{"compound": "tetragonal Pt2Si", "system": "Si 2p core level, reference: silicon, in space group 227", "method": "r²SCAN", "core-level binding energy referenced to the Fermi level [eV]": 100.28, "core-level shift (CLS) [eV]": 1.49, "initial-state shift [eV]": 1.60, "screening contribution to the core-level shift [eV]": -0.11}